Calculated properties

* K3SnIrCl8 in Pmn2_1, no. 31: HSE06 hybrid DFT calculated least direct gap 3.07 eV, calculated band gap with spin-orbit coupling 2.91 eV, calculated least direct gap with spin-orbit coupling 2.91 eV